crystal; system; method; remark; isotropic ⁴⁷Ti hyperfine coupling a [MHz]; axial ⁴⁷Ti hyperfine coupling b (A∥ = a + 2b) [MHz]
rutile (TiO2); Vac_Ti, charge -1, spin 1/2, about C1 symmetry, nucleus: Ti with 6 O at 1.80 to 2.37 Å, 3.23 Å from the atom with the most spin; r2SCAN on HSE06 geometries; "this charge is never the stable one; the state is in doubt; in a test radical the isotropic part was over 25% off the all-electron value"; 0.68; -0.37